Simulation summary

A free-standing 2D crystal of TiSSe in P-3m1 (3 ML) was studied in PBE+D3(BJ) (remark: doubtful), where its conduction band minimum below the vacuum level equals 5.77 eV.

Within PBE+D3(BJ), a free-standing 2D crystal of tetradymite-type Bi2Se2Te (3 ML) is found to have a conduction band minimum below the vacuum level of 4.80 eV.

A film, in (10-10) orientation, of ZnSe (thickness ≈ 10 Å, S substituted for the outermost Se) was studied in DFT (PBEsol), where its conduction band minimum below the vacuum level equals 4.02 eV.

The (010) face of AlGa3As4 in Cm (5.9 Å thick film) was studied in DFT-LDA, where its conduction band minimum below the vacuum level equals 4.75 eV.

Within HSE06@PBE, a free-standing 2D crystal of GeBi2Te4 (remark: doubtful) is found to have a conduction band minimum below the vacuum level of 4.11 eV.

The (11-20) surface of Si2CGe in P3m1 (3.5 Å film) was studied in DFT (PBE), where its conduction band minimum below the vacuum level equals 4.43 eV.

Within PBE+D3(BJ), a free-standing 2D crystal of BiTeI in P3m1 (2 ML) (remark: doubtful) is found to have a conduction band minimum below the vacuum level of 4.63 eV.

Within PBEsol+D3(BJ), the (100) face of CdSb in Pbca (12.8 Å thick film) is found to have a conduction band minimum below the vacuum level of 4.02 eV.

Within DFT-LDA, the (11-20) face of GaInN2 in P3m1 (8.3 Å thick film) is found to have a conduction band minimum below the vacuum level of 4.90 eV.

Within DFT (PBE), the (001) surface of monoclinic LaTaO4 in P21/c (11.5 Å film) is found to have a conduction band minimum below the vacuum level of 1.65 eV.

Within PBEsol+D3(BJ), a free-standing 2D crystal of epsilon-GaSe (4 ML) is found to have a conduction band minimum below the vacuum level of 4.21 eV. As measured, GaSe (phase not stated) has an electron affinity of 3.35 eV.

A free-standing 2D crystal of MoWSe2Te2 was studied in HSE06@PBE (remark: doubtful), where its conduction band minimum below the vacuum level equals 3.79 eV.

The (11-20) face of Ga2AlAs3 in P3m1 (10.0 Å thick film) was studied in HSE06@PBE, where its conduction band minimum below the vacuum level equals 4.04 eV.

Within hybrid DFT (HSE06), a free-standing 2D crystal of CrBr3 is found to have a conduction band minimum below the vacuum level of 4.33 eV.

A free-standing 2D crystal of As2Se3 in P21/c (3 ML) was studied in DFT (r2SCAN), where its conduction band minimum below the vacuum level equals 3.99 eV.

A sheet of SiS2 in P42/nmc (4 layers) was studied in PBE+D3(BJ), where its conduction band minimum below the vacuum level equals 3.98 eV.